Simulation summary

MnNi (P4/mmm, tetragonal), +0.75% uniaxial strain along [001]; r2SCAN meta-GGA (remark: doubtful); DOS near E_F (about ±0.4 eV): 0.673 states/eV per atom
YScAs2 (P4/mmm); MACE-MPA-0 (machine-learned potential); bulk elastic modulus: 79 GPa
W2NbC3 (P-3m1); MACE-MPA-0 (machine-learned potential); average volume per atom: 10.8 Å3/atom
rhombohedral lanthanum aluminate (R-3c, rhombohedral); DFT (PBEsol) (remark: doubtful); directionally averaged hole effective mass (harmonic mean): 1.594 m_e
B2 barium sulfide; r2SCAN meta-GGA; formation energy: -2.26 eV atom⁻¹ [observed: BaS (Fm-3m): formation enthalpy = -460.2 kJ/mol (298.15 K)]
TiCoK2O4 (Pmm2, orthorhombic), at 12 GPa; DFT (PBEsol); unit-cell parameter a: 2.897 angstrom; b lattice parameter: 4.369 angstrom; unit-cell parameter c: 6.811 angstrom; mass density: 4.795 g cm⁻³; nearest-neighbor distance averaged over all atoms: 2.032 angstrom; min. K–1NN distance: 2.361 angstrom
D023 MnPd3 (I4/mmm); DFT (PBE); DOS near E_F (about ±0.2 eV): 0.867 states/eV per atom; spin polarization near the Fermi level: -5.43 %; maximum atom-resolved spin moment: 3.964 Bohr magnetons [observed: ordered moment = 4.1 μB (long-period Cu3Au-type superlattice, powder, for Mn, neutron diffraction)]
VTaTi2S8 (Cmm2, orthorhombic), +0.5% biaxial strain in the (100) plane; DFT (PBEsol); net magnetization: 0.10 μB/atom
Al7N2P3As2 (Cm, monoclinic); DFT (PBEsol); unit-cell parameter a: 12.16 angstrom; b lattice parameter: 3.690 angstrom; unit-cell parameter c: 10.92 angstrom; mass density: 3.123 g cm⁻³; nearest-neighbor distance averaged over all atoms: 2.172 angstrom; ∠(a, c) of the conventional cell: 94.06 degrees
LiSbS2 (P-3m1, trigonal); PET-MAD-S 1.6+D3(BJ) (machine-learned potential); formation energy: -0.80 eV atom⁻¹
barium indium niobate (Ba2InNbO6) (P4/mmm, tetragonal), -1% biaxial strain in the (001) plane; DFT (PBE); out-of-plane strain normal to (001): 0.794 %
AgCo (R-3m, rhombohedral); DFT (PBE); mass density: 9.505 g cm⁻³; nearest-neighbor distance averaged over all atoms: 2.715 angstrom; unit-cell parameter a: 2.715 angstrom; unit-cell parameter c: 13.69 angstrom; ⟨d_NN⟩ (Co site, 12-fold coordination): 2.742 angstrom